DFT results

Q: What does PBEsol ΔSCF on r2SCAN geometries give for Cd_{Al} in AlN (aluminium nitride) (charge -1, atom: N with 3 Al at 1.83 to 1.84 Å and 1 Cd at 2.17 Å, 2.2 Å from the defect) (remark: such values missed their lab check)?
A: The N 1s XPS chemical shift relative to the defect-free host is -1.10 eV.

Task: estimate the RPBE ΔSCF on r2SCAN+rVV10 geometries result for a Ru atom (bonded to 4 O, and to Ni of the surface) of intact adsorbed RuO4 on bare NiSi(010), in the setting Pnma, whose b is the shortest axis (coverage 0.89 per nm²) (remark: not checked against measurements; the thin slab distorts; the surface is metastable, as it has a lower form; partly dissociated, with a bond stretched by over 18%; at best metastable, as a reacted form is lower; about the mean of a spin-split line; less sure for a transition metal in a compound).
Answer: Ru 3d5/2 binding energy shift relative to Ru bonded to 4 O in gas-phase RuO4, with the work function of the adsorbate-free surface added -9.64 eV